Calculated properties

When Be1 Mg2 Se2 Te1 [P3m1] is calculated with DFT-r2SCAN, the frequency of the lowest Γ-point optical mode (negative values denote imaginary frequencies) is 46.48 cm^-1.
When C1 Hf1 N1 Zr1 [P4mm] is calculated with PET-OMat-S (machine-learned potential), the frequency of the lowest Γ-point optical mode (negative values denote imaginary frequencies) is 116.6 cm^-1.
We ran rVV10 on C8H12O4 [P-1] and found that its frequency of the lowest Γ-point optical mode (negative values denote imaginary frequencies) is 84.79 cm^-1.
When ordered Sn0.375Si0.625 [Pmm2] is calculated with GFN1-xTB (tight binding), the frequency of the lowest Γ-point optical mode (negative values denote imaginary frequencies) is 20.17 cm^-1.
We ran DFT-HSE06 on Al1 Mn1 Nb6 [Pm-3] and found that its frequency of the lowest Γ-point optical mode (negative values denote imaginary frequencies) is 124.8 cm^-1.
When Cr2 La1 Si2 [I4/mmm] is calculated with MACE-MPA-0 (machine-learned potential) (remark: not the ground state; doubtful: it relaxed to a cell whose proportions differ from the given one's by over 8%), the frequency of the lowest Γ-point optical mode (negative values denote imaginary frequencies) is 30.39 cm^-1.
When HgP2 [R3m] is calculated with optPBE-vdW, the frequency of the lowest Γ-point optical mode (negative values denote imaginary frequencies) is 22.02 cm^-1.
We ran MACE-MPA-0 (machine-learned potential) on Cu2TeS [Cmc21] and found that its frequency of the lowest Γ-point optical mode (negative values denote imaginary frequencies) is 32.50 cm^-1.
When N5 Zr4 [C2/m] is calculated with MACE-MPA-0 (machine-learned potential), the frequency of the lowest Γ-point optical mode (negative values denote imaginary frequencies) is 105.3 cm^-1.
We ran PET-MAD-S 1.6 (machine-learned potential) on Bi1 K4 Na2 Sb1 [P-6m2] and found that its frequency of the lowest Γ-point optical mode (negative values denote imaginary frequencies) is 38.38 cm^-1.
We ran PET-MAD-S 1.6+D3(BJ) (machine-learned potential) on Ga1 H1 Si1 Sr1 [P3m1] ((10-10) in-plane biaxial strain of +1.2%) and found that its frequency of the lowest Γ-point optical mode (negative values denote imaginary frequencies) is 126.6 cm^-1.
We ran DFT-PBEsol on Cu1 Pt6 Zr1 [P4/mmm] and found that its frequency of the lowest Γ-point optical mode (negative values denote imaginary frequencies) is 86.53 cm^-1, its optical reflectance for 589 nm light is 61.16 %, its n at 589 nm is 4.593, its extinction coefficient at 589 nm is 4.003, its n at 193 nm is 1.377 and its extinction coefficient at 193 nm is 1.853.